DFT results

When the Cl–vacancy complex (Cl_O–V_O) in baddeleyite (ZrO2) (charge -2, spin 1/2, on the O site with 4 Zr at a mean 2.21 Å and the O site with 3 Zr at a mean 2.09 Å, about C1 symmetry, nucleus: Zr with 6 O at 2.06 to 2.26 Å, 3.47 Å from the atom with the most spin) is calculated with DFT-HSE06 (remark: not checked against measurements), the quadrupole coupling eQVzz/h of ⁹¹Zr is -37.9 MHz and the field-gradient asymmetry η is 0.23.